Relaxed structures from a DFT study of ZrHF3 adsorbed on Al-terminated D023-ZrAl3(110)

They can include metastable forms and reference structures, such as a clean host or a free molecule. Learned potentials proposed many of the starting structures, and made any amorphous part.

A slab (Al66F3HZr19), relaxed in rev-vdW-DF2 with the first 48 atoms held:
89
Lattice="12.1265 0 0 -0.2084 12.1247 0 0 0 25" pbc="T T F"
Al 6.063 0 6
Al 0.993 1.01 6
Al 8.05 2.021 6
Al 2.979 3.031 6
Al 10.036 4.042 6
Al 4.966 5.052 6
Al -0.104 6.062 6
Al 6.952 7.073 6
Al 1.882 8.083 6
Al 8.938 9.094 6
Al 3.869 10.104 6
Al 10.925 11.114 6
Al 3.529 0.505 7.417
Zr 10.662 1.439 7.417
Zr 5.437 2.602 7.417
Al 0.444 3.537 7.417
Al 7.502 4.546 7.417
Zr 2.508 5.481 7.417
Zr 9.41 6.644 7.417
Al 4.416 7.579 7.417
Al 11.474 8.588 7.417
Zr 6.481 9.523 7.417
Zr 1.256 10.685 7.417
Al 8.389 11.62 7.417
Al 6.063 0 8.834
Al 0.993 1.01 8.834
Al 8.05 2.021 8.834
Al 2.979 3.031 8.834
Al 10.036 4.042 8.834
Al 4.966 5.052 8.834
Al -0.104 6.062 8.834
Al 6.952 7.073 8.834
Al 1.882 8.083 8.834
Al 8.938 9.094 8.834
Al 3.869 10.104 8.834
Al 10.925 11.114 8.834
Zr 3.451 0.581 10.25
Al 10.584 1.516 10.25
Al 5.515 2.525 10.25
Zr 0.522 3.46 10.25
Zr 7.423 4.623 10.25
Al 2.43 5.558 10.25
Al 9.488 6.567 10.25
Zr 4.495 7.502 10.25
Zr 11.396 8.665 10.25
Al 6.403 9.599 10.25
Al 1.334 10.608 10.25
Zr 8.467 11.543 10.25
Al 6.063 0.003 11.607
Al 8.056 2.026 11.572
Al 10.039 4.05 11.582
Al 12.016 6.059 11.582
Al 1.88 8.078 11.569
Al 3.864 10.105 11.599
Al 1.018 1.024 11.723
Al 2.967 3.006 11.722
Al 4.964 5.046 11.691
Al 6.937 7.05 11.713
Al 8.957 9.108 11.709
Al 10.931 11.116 11.692
Zr 10.665 1.465 13.036
Zr 5.461 2.582 13.046
Zr 2.484 5.475 13.035
Zr 6.467 9.536 13.035
Zr 1.28 10.662 13.048
Zr 9.397 6.656 13.074
Al 4.469 7.502 13.338
Al 3.522 0.511 13.435
Al 0.516 3.466 13.424
Al 7.429 4.617 13.428
Al 11.402 8.658 13.427
Al 8.47 11.566 13.354
Al 8.076 2.048 14.214
Al 10.037 4.058 14.236
Al 12.004 6.058 14.235
Al 1.845 8.046 14.207
Al 6.124 0.061 14.377
Al 3.797 10.032 14.363
Al 1.028 1.01 14.542
Al 2.981 2.995 14.541
Al 4.939 5.032 14.473
Al 10.952 11.142 14.472
Al 6.946 7.058 14.63
Al 8.961 9.108 14.6
Zr 6.33 9.712 15.923
H 6.112 11.72 16.062
F 4.244 9.781 16.203
F 6.484 7.619 16.373
F 8.385 9.616 16.358

A slab (Al66F3HZr19), relaxed in rev-vdW-DF2 with the first 48 atoms held:
89
Lattice="12.1265 0 0 -0.2084 12.1247 0 0 0 25" pbc="T T F"
Al 6.063 0 6
Al 0.993 1.01 6
Al 8.05 2.021 6
Al 2.979 3.031 6
Al 10.036 4.042 6
Al 4.966 5.052 6
Al -0.104 6.062 6
Al 6.952 7.073 6
Al 1.882 8.083 6
Al 8.938 9.094 6
Al 3.869 10.104 6
Al 10.925 11.114 6
Al 3.529 0.505 7.417
Zr 10.662 1.439 7.417
Zr 5.437 2.602 7.417
Al 0.444 3.537 7.417
Al 7.502 4.546 7.417
Zr 2.508 5.481 7.417
Zr 9.41 6.644 7.417
Al 4.416 7.579 7.417
Al 11.474 8.588 7.417
Zr 6.481 9.523 7.417
Zr 1.256 10.685 7.417
Al 8.389 11.62 7.417
Al 6.063 0 8.834
Al 0.993 1.01 8.834
Al 8.05 2.021 8.834
Al 2.979 3.031 8.834
Al 10.036 4.042 8.834
Al 4.966 5.052 8.834
Al -0.104 6.062 8.834
Al 6.952 7.073 8.834
Al 1.882 8.083 8.834
Al 8.938 9.094 8.834
Al 3.869 10.104 8.834
Al 10.925 11.114 8.834
Zr 3.451 0.581 10.25
Al 10.584 1.516 10.25
Al 5.515 2.525 10.25
Zr 0.522 3.46 10.25
Zr 7.423 4.623 10.25
Al 2.43 5.558 10.25
Al 9.488 6.567 10.25
Zr 4.495 7.502 10.25
Zr 11.396 8.665 10.25
Al 6.403 9.599 10.25
Al 1.334 10.608 10.25
Zr 8.467 11.543 10.25
Al 6.073 0.005 11.622
Al 8.057 2.033 11.567
Al 10.04 4.04 11.583
Al -0.103 6.059 11.583
Al 1.871 8.075 11.566
Al 3.867 10.089 11.606
Al 0.996 1.009 11.696
Al 2.98 3.031 11.692
Al 4.984 5.064 11.709
Al 6.939 7.067 11.72
Al 8.943 9.109 11.719
Al 10.914 11.095 11.715
Zr 5.465 2.601 13.03
Zr 9.427 6.631 13.037
Zr 1.267 10.657 13.032
Al 3.538 0.497 13.126
Zr 10.69 1.432 13.065
Zr 2.518 5.455 13.068
Zr 6.46 9.546 13.055
Al 7.457 4.612 13.393
Al 4.487 7.506 13.415
Al 11.408 8.644 13.402
Al 8.463 11.558 13.414
Al 0.555 3.425 13.491
Al 8.079 2.046 14.204
Al 10.06 4.04 14.23
Al -0.101 6.045 14.23
Al 1.86 8.05 14.2
Al 6.137 0.011 14.392
Al 3.858 10.028 14.357
Al 5.021 5.077 14.518
Al 6.96 7.074 14.528
Al 8.941 9.094 14.53
Al 10.909 11.085 14.53
Al 0.966 0.926 14.634
Al 3.054 3.095 14.64
Zr 3.512 0.493 15.846
F 5.645 0.331 16.174
F 3.491 10.532 16.156
H 1.574 0.666 16.275
F 3.433 2.535 16.417

A slab (Al66F3HZr19), relaxed in rev-vdW-DF2 with the first 48 atoms held:
89
Lattice="12.1265 0 0 -0.2084 12.1247 0 0 0 25" pbc="T T F"
Al 6.063 0 6
Al 0.993 1.01 6
Al 8.05 2.021 6
Al 2.979 3.031 6
Al 10.036 4.042 6
Al 4.966 5.052 6
Al -0.104 6.062 6
Al 6.952 7.073 6
Al 1.882 8.083 6
Al 8.938 9.094 6
Al 3.869 10.104 6
Al 10.925 11.114 6
Al 3.529 0.505 7.417
Zr 10.662 1.439 7.417
Zr 5.437 2.602 7.417
Al 0.444 3.537 7.417
Al 7.502 4.546 7.417
Zr 2.508 5.481 7.417
Zr 9.41 6.644 7.417
Al 4.416 7.579 7.417
Al 11.474 8.588 7.417
Zr 6.481 9.523 7.417
Zr 1.256 10.685 7.417
Al 8.389 11.62 7.417
Al 6.063 0 8.834
Al 0.993 1.01 8.834
Al 8.05 2.021 8.834
Al 2.979 3.031 8.834
Al 10.036 4.042 8.834
Al 4.966 5.052 8.834
Al -0.104 6.062 8.834
Al 6.952 7.073 8.834
Al 1.882 8.083 8.834
Al 8.938 9.094 8.834
Al 3.869 10.104 8.834
Al 10.925 11.114 8.834
Zr 3.451 0.581 10.25
Al 10.584 1.516 10.25
Al 5.515 2.525 10.25
Zr 0.522 3.46 10.25
Zr 7.423 4.623 10.25
Al 2.43 5.558 10.25
Al 9.488 6.567 10.25
Zr 4.495 7.502 10.25
Zr 11.396 8.665 10.25
Al 6.403 9.599 10.25
Al 1.334 10.608 10.25
Zr 8.467 11.543 10.25
Al 8.055 2.028 11.57
Al 10.041 4.044 11.584
Al -0.098 6.064 11.585
Al 1.878 8.078 11.577
Al 3.863 10.099 11.596
Al 5.856 12.123 11.631
Al 0.989 1.013 11.693
Al 2.983 3.029 11.694
Al 4.985 5.069 11.714
Al 6.944 7.065 11.717
Al 8.949 9.11 11.723
Al 10.914 11.094 11.716
Zr 5.477 2.599 13.009
Zr 9.43 6.632 13.04
Zr 10.669 1.434 13.058
Zr 2.519 5.462 13.072
Zr 6.469 9.532 13.05
Zr 1.269 10.673 13.058
Al 3.488 0.573 13.164
Al 7.455 4.614 13.397
Al 4.487 7.501 13.403
Al 11.421 8.637 13.409
Al 8.434 11.562 13.438
Al 0.57 3.418 13.49
Al 8.069 2.042 14.211
Al 10.06 4.039 14.228
Al -0.097 6.037 14.235
Al 1.883 8.062 14.226
Al 3.872 10.082 14.229
Al 6.061 0.022 14.406
Al 5.006 5.06 14.529
Al 6.952 7.064 14.53
Al 8.945 9.092 14.528
Al 10.886 11.071 14.52
Al 0.879 0.94 14.64
Al 3.095 3.032 14.608
Zr 3.426 0.303 16.015
F 5.548 0.362 16.188
H 3.385 2.305 16.17
F 1.364 0.829 16.405
F 3.077 11.125 17.424

A slab (Al66F3HZr19), relaxed in rev-vdW-DF2 with the first 48 atoms held:
89
Lattice="12.1265 0 0 -0.2084 12.1247 0 0 0 25" pbc="T T F"
Al 6.063 0 6
Al 0.993 1.01 6
Al 8.05 2.021 6
Al 2.979 3.031 6
Al 10.036 4.042 6
Al 4.966 5.052 6
Al -0.104 6.062 6
Al 6.952 7.073 6
Al 1.882 8.083 6
Al 8.938 9.094 6
Al 3.869 10.104 6
Al 10.925 11.114 6
Al 3.529 0.505 7.417
Zr 10.662 1.439 7.417
Zr 5.437 2.602 7.417
Al 0.444 3.537 7.417
Al 7.502 4.546 7.417
Zr 2.508 5.481 7.417
Zr 9.41 6.644 7.417
Al 4.416 7.579 7.417
Al 11.474 8.588 7.417
Zr 6.481 9.523 7.417
Zr 1.256 10.685 7.417
Al 8.389 11.62 7.417
Al 6.063 0 8.834
Al 0.993 1.01 8.834
Al 8.05 2.021 8.834
Al 2.979 3.031 8.834
Al 10.036 4.042 8.834
Al 4.966 5.052 8.834
Al -0.104 6.062 8.834
Al 6.952 7.073 8.834
Al 1.882 8.083 8.834
Al 8.938 9.094 8.834
Al 3.869 10.104 8.834
Al 10.925 11.114 8.834
Zr 3.451 0.581 10.25
Al 10.584 1.516 10.25
Al 5.515 2.525 10.25
Zr 0.522 3.46 10.25
Zr 7.423 4.623 10.25
Al 2.43 5.558 10.25
Al 9.488 6.567 10.25
Zr 4.495 7.502 10.25
Zr 11.396 8.665 10.25
Al 6.403 9.599 10.25
Al 1.334 10.608 10.25
Zr 8.467 11.543 10.25
Al 6.066 0.008 11.582
Al 8.043 2.018 11.582
Al 10.034 4.037 11.57
Al 12.018 6.063 11.599
Al 1.882 8.086 11.608
Al 3.874 10.108 11.572
Al 0.991 1.005 11.691
Al 2.964 3.009 11.714
Al 4.985 5.066 11.709
Al 6.959 7.075 11.692
Al 8.964 9.107 11.723
Al 10.913 11.089 11.722
Zr 10.637 1.433 13.035
Zr 2.494 5.494 13.035
Zr 9.434 6.62 13.048
Zr 6.484 9.548 13.036
Zr 1.28 10.666 13.046
Zr 5.425 2.615 13.075
Al 0.495 3.46 13.337
Al 3.457 0.577 13.429
Al 7.43 4.617 13.427
Al 4.497 7.524 13.356
Al 11.469 8.594 13.434
Al 8.462 11.548 13.425
Al 6.065 0.017 14.236
Al 8.032 2.017 14.235
Al 9.999 4.005 14.208
Al 3.896 10.133 14.214
Al 11.953 5.991 14.364
Al 1.944 8.145 14.378
Al 0.967 0.99 14.474
Al 6.98 7.101 14.472
Al 8.975 9.092 14.543
Al 10.927 11.077 14.542
Al 2.974 3.018 14.631
Al 4.99 5.066 14.599
Zr 2.363 5.676 15.923
H 2.147 7.683 16.065
F 0.277 5.745 16.204
F 2.512 3.583 16.373
F 4.417 5.573 16.359

A slab (Al66F3HZr19), relaxed in rev-vdW-DF2 with the first 48 atoms held:
89
Lattice="12.1265 0 0 -0.2084 12.1247 0 0 0 25" pbc="T T F"
Al 6.063 0 6
Al 0.993 1.01 6
Al 8.05 2.021 6
Al 2.979 3.031 6
Al 10.036 4.042 6
Al 4.966 5.052 6
Al -0.104 6.062 6
Al 6.952 7.073 6
Al 1.882 8.083 6
Al 8.938 9.094 6
Al 3.869 10.104 6
Al 10.925 11.114 6
Al 3.529 0.505 7.417
Zr 10.662 1.439 7.417
Zr 5.437 2.602 7.417
Al 0.444 3.537 7.417
Al 7.502 4.546 7.417
Zr 2.508 5.481 7.417
Zr 9.41 6.644 7.417
Al 4.416 7.579 7.417
Al 11.474 8.588 7.417
Zr 6.481 9.523 7.417
Zr 1.256 10.685 7.417
Al 8.389 11.62 7.417
Al 6.063 0 8.834
Al 0.993 1.01 8.834
Al 8.05 2.021 8.834
Al 2.979 3.031 8.834
Al 10.036 4.042 8.834
Al 4.966 5.052 8.834
Al -0.104 6.062 8.834
Al 6.952 7.073 8.834
Al 1.882 8.083 8.834
Al 8.938 9.094 8.834
Al 3.869 10.104 8.834
Al 10.925 11.114 8.834
Zr 3.451 0.581 10.25
Al 10.584 1.516 10.25
Al 5.515 2.525 10.25
Zr 0.522 3.46 10.25
Zr 7.423 4.623 10.25
Al 2.43 5.558 10.25
Al 9.488 6.567 10.25
Zr 4.495 7.502 10.25
Zr 11.396 8.665 10.25
Al 6.403 9.599 10.25
Al 1.334 10.608 10.25
Zr 8.467 11.543 10.25
Al 6.061 0.009 11.621
Al 8.053 2.033 11.572
Al 10.04 4.042 11.582
Al -0.101 6.057 11.586
Al 1.877 8.076 11.569
Al 3.866 10.093 11.603
Al 1.007 1.01 11.715
Al 2.968 3.017 11.709
Al 4.977 5.064 11.709
Al 6.938 7.066 11.719
Al 8.942 9.111 11.72
Al 10.917 11.095 11.715
Zr 10.669 1.436 13.049
Zr 5.453 2.615 13.014
Zr 9.427 6.635 13.039
Zr 2.518 5.441 13.081
Zr 6.46 9.546 13.051
Zr 1.271 10.654 13.054
Al 3.544 0.499 13.157
Al 7.454 4.614 13.395
Al 4.484 7.506 13.414
Al 11.402 8.648 13.425
Al 8.435 11.572 13.441
Al 0.537 3.444 13.454
Al 8.053 2.037 14.213
Al 10.047 4.038 14.233
Al -0.104 6.042 14.236
Al 1.858 8.033 14.205
Al 6.063 0.045 14.365
Al 3.864 10.012 14.358
Al 0.986 0.971 14.534
Al 5.015 5.072 14.522
Al 6.956 7.075 14.528
Al 8.931 9.1 14.533
Al 10.903 11.107 14.539
Al 3.034 3.017 14.678
H 5.39 0.344 15.966
Zr 3.375 0.368 16.057
F 3.667 10.406 16.153
F 3.508 2.469 16.415
F 2.295 0.124 17.627
